First-principles data

Crystal; Space group; Functional; Formation energy from the elements [eV/atom]
LuMn4Si3; Cmcm, orthorhombic; r2SCAN; -0.4